Simulation summary

intermetallic CuAl5 (space group #164), Ag_Cu center, 1 in every 4 substituted; r2SCAN; substitution energy 0.33 eV
PdPt3Te7Se (space group #1); MACE-MPA-0 (machine-learned potential); Hill shear modulus 25.14 GPa; Young's modulus (Voigt–Reuss–Hill average) 67.45 GPa; frequency of the highest optical mode at Γ in the computed cell 141.1 cm⁻¹; enthalpy of mixing ΔH_mix from the R-3 end members PdPt3Se8 and PdPt3Te8 -0.688 meV/atom; Poisson's ratio (Voigt–Reuss–Hill average) 0.342; longitudinal sound velocity vl (polycrystalline) 3.332 km s⁻¹
intermetallic Pt2Cu (space group #194), (0001) facet, 13.2 Å thin film; PBEsol (remark: doubtful); N(E) within ~0.2 eV of EF 1.074 states/eV per atom
ZrCrB (space group P4/nmm); OFR2; N(E) within ~0.4 eV of EF 0.610 states/eV per atom
A15 V3Pd, As_Pd center, 12.5% As doping; r2SCAN; unit-cell edge length a 4.772 Å; mean distance between the dopant and its 12 nearest neighbours 2.617 Å; volume change per atom -0.571 %
Cs2ZrO3 (cesium zirconate) (space group #63), H_i^{0} center, vs. pure elements, 36 atoms/cell; PBEsol (remark: doubtful); E_form 1.90 eV
niobium selenide (Nb2Se9) (space group #15), v_Se^{0} center (site 5 of 5), 44-site supercell, μ_Se at the Se-rich limit; rVV10; E_form 0.84 eV
RaB2SnO6 (space group #148), B_i^{0} center, 40 atoms/cell; r2SCAN; computed width of the largest electronic gap close to EF 2.783 eV
In5NP4 (space group #160), (11-20) facet, 8.1 Å thin film; LDA; E_vac − E_CBM 4.64 eV
yttrium germanide (Y2Ge3) (space group #71); PET-OMat-S (machine-learned potential); Hill shear modulus 46.29 GPa; Young's modulus (Voigt–Reuss–Hill average) 114.3 GPa; Poisson's ratio (Voigt–Reuss–Hill average) 0.235; longitudinal sound velocity vl (polycrystalline) 4.736 km s⁻¹; polycrystalline transverse sound velocity 2.787 km s⁻¹; ΘD (elastic) 327.9 K
Cs2YbCl4 (space group I4/mmm), (100) surface, 10.6 Å film; v2-sregTM (remark: 4f levels left out); valence band maximum below the vacuum level 6.23 eV
scandium cadmium selenide (Sc2CdSe4) (space group #141), Ca_Sc center, 1 in every 8 substituted; MS0 (remark: doubtful: it includes the strain energy of another functional's geometry); substitution energy 1.55 eV